First-principles data

r²SCAN gives NaScNb(PO4)3 (R3c) an energy of formation of -2.8 eV/atom.